First-principles data

* GdMgAg in P-62m: r2SCAN meta-GGA ρ 6.69 g/cm3, ΔE vs. competing phases -30 meV/atom, total density of states (TDOS) at E$_F$ 0.76 per eV per atom